First-principles data

* orthorhombic Y₃CuAu₂Cd₂In (space group Amm2): r²SCAN field gradient Vzz (Au) 20.9 ×10²¹ V/m², field gradient's asymmetry (Au) 0.15
* Cs3OsN3 (space group P63/m): r²SCAN+rVV10 field gradient Vzz (Os) 63.7 ×10²¹ V/m², field gradient's asymmetry (Os) 0.00